Co2Pt7 (P-31m) by r2SCAN → bulk modulus 245 GPa
Cs2PtSb2 (Cmcm) by PBEsol → bulk modulus 16 GPa
In4SnSb2Se (Aem2) by PET-OMAD-S (machine-learned potential) → bulk modulus 40 GPa
Hf2Mn3Ni (R-3m) by PET-OMat-S (machine-learned potential) → bulk modulus 189 GPa
TaMo (Fd-3m) by EAM (force field) → bulk modulus 230 GPa
Y3Au2Cu3 (P-62m) by PET-OMat-S (machine-learned potential) → bulk modulus 79 GPa
ScAsO3 (R3m) by PBEsol0+SOC → bulk modulus 98 GPa
MnCrAl6 (P4/mmm) by MACE-MPA-0 (machine-learned potential) → bulk modulus 102 GPa